Computed values

A vanadium-for-Ga substitution in alpha-GaN was studied in G₀W₀@r2SCAN + r2SCAN relaxation energies (remark: less sure for a partly filled d or f shell; the host's gap may be too narrow; not converged with the cell's size; not checked against measurements), where its transition level above valence band (+2/+1) equals 1.43 eV.